First-principles data

1. Nb3VO8 (space group #65), uniaxial strain ∥ [001]: +1.2%: DFT-r2SCAN density of states within about 0.4 eV of the Fermi level 0.292 states/eV per atom, spin polarisation near the Fermi level 69.22 %, largest spin moment on one atom 2.218 μB, energy relative to the unstrained cell 1.281 meV/atom, uniaxial stress, positive in tension 3.138 GPa
2. ordered W0.75Mo0.25Si2 (space group #12): DFT (LDA) density of states within about 0.4 eV of the Fermi level 0.126 states/eV per atom
3. ordered PdSe0.75S1.25 (space group #146), under biaxial strain of -0.8% in the (0001) plane: DFT-r2SCAN density of states within about 0.4 eV of the Fermi level 0.563 states/eV per atom, energy relative to the unstrained cell 1.033 meV/atom, mean in-plane stress, positive in tension -1.089 GPa
4. Mo2Ni3P (space group #194): DFT-PBEsol density of states within about 0.4 eV of the Fermi level 0.845 states/eV per atom
5. Nb2MoN3 (space group #187), uniaxial strain ∥ [1-100]: +1.5%: DFT-r2SCAN density of states within about 0.4 eV of the Fermi level 0.355 states/eV per atom, energy relative to the unstrained cell 3.781 meV/atom, uniaxial stress, positive in tension 7.290 GPa
6. NbWS3Te (space group #25): DFT (LDA) density of states within about 0.4 eV of the Fermi level 0.452 states/eV per atom
7. Nb2ZrMoO8 (space group Pmm2): PW91 density of states within about 0.4 eV of the Fermi level 0.830 states/eV per atom
8. NiSe2 (space group #205), under biaxial strain of -1.5% in the (111) plane: DFT (LDA) density of states within about 0.4 eV of the Fermi level 0.586 states/eV per atom
9. NiPdRh4S8 (space group F-43m), at 6 GPa: DFT-PBEsol density of states within about 0.4 eV of the Fermi level 0.571 states/eV per atom
10. MoAl5 (space group #182), uniaxial strain ∥ [0001]: +2%: TPSS density of states within about 0.4 eV of the Fermi level 0.206 states/eV per atom, energy relative to the unstrained cell 4.896 meV/atom, uniaxial stress, positive in tension 5.090 GPa
11. MnPBr (space group #29), FM spin arrangement: DFT-PBEsol density of states within about 0.4 eV of the Fermi level 0.726 states/eV per atom, spin polarisation near the Fermi level -75.27 %, largest spin moment on one atom 1.170 μB
12. AlPN2 (space group #156), in the AlBN2 lattice: PBE+D3(BJ) (remark: doubtful) density of states within about 0.4 eV of the Fermi level 0.200 states/eV per atom